Task: estimate the ωB97M-V/C-PCM//B3LYP-D4 result for the H$_3$PO$_4$-induced splitting of the Si–N bond in a water-solvated silicon nitride cluster (Si(NH$_2$)$_2$(OH)-NHSiH$_3$) (3 additional explicit water molecules, 1 M etchant, associative mechanism) (remark: this method missed its lab check; probably overstates the barrier, as another protonated group would leave first; ωB97M-V's Si-N barriers are far below those from measured etch rates).
Answer: Gibbs energy of activation at 25 °C taken as the largest increase from the reactants or any preceding minimum on or off the reaction path 55.4 kJ/mol and decadic logarithm of the Eyring–Polanyi rate per bond in s⁻¹ at 25 °C with etchant at 1 mol dm⁻³ 3.1

Q: What does DFT (PBEsol) give for the Al vacancy on Al/Cu-terminated D513 Cu2Al3(10-10) (unreconstructed, termination with the lowest surface energy) (remark: not checked against measurements; its lowest form is Cu vacancy plus Cu on Al's site; a lower form of the defect may exist; this ideal face wouldn't be stable in equilibrium)?
A: The E$_f$,eff (300 °C, stoichiometric bulk reference) is 0.34 eV.

Q: What does LC-ωPBE-D3(BJ)/SMD//B3LYP-D4 give for the aqueous cleavage of the Si-O bond of SiF3-OAs(OH)2 (a cluster model of arsenic-doped oxide) by F⁻ (3 additional explicit water molecules, 1 M etchant, associative mechanism) (remark: this method missed its lab check)?
A: The overall free-energy barrier ΔG‡ (25 °C, largest climb from the reactants or any earlier minimum) is 33.7 kJ/mol and the decadic logarithm of the Eyring–Polanyi rate per bond in s⁻¹ at 25 °C with etchant at 1 mol dm⁻³ is 6.9.

Q: What does HSE06 on r2SCAN geometries give for an ordered alloy formed by replacing 1 out of every 8 Ga atoms with Zn in GaAs (#216) (neutral Ga$_7$ZnAs$_8$ supercell, space group F$\bar{4}$3m, uniaxial tension along [111], all other stress components relaxed) (remark: on a coarse k-mesh that may miss the band edges)?
A: The E$_{LUMO}$ − E$_{HOMO}$ at the r²SCAN σ$_{max}$ (0 in case of carrier doping by the impurity) is 0.00 eV.